Computed values

compound & space group & system & theory & remark & ²⁷Al Fermi contact coupling A$_{iso}$ [MHz] & b(²⁷Al) = (A$_∥$ − A$_{iso}$)/2 [MHz] \\
\hline
wurtzite aluminum nitride & P6$_3$mc & $\mathrm{Vac_{N}}$ center, charge 0, spin 1/2, about Cs symmetry, nucleus: Al with 3 N at 1.88 to 1.90 Å, with the most spin & DD-PBE0 on HSE06 geometries & the isotropic part lacks core polarization & 196 & 15.2 \\
alpha-aluminum oxide & R$\bar{3}$c & ($\mathrm{Vac_{Al}}$–$\mathrm{H_{i}}$) defect complex, charge -1, spin 1/2, about C1 symmetry, nucleus: Al with 6 O at 1.85 to 1.97 Å, 3.99 Å from the atom with the most spin & hybrid DFT (HSE06) & the isotropic part lacks core polarization & 4.13 & 1.93 \\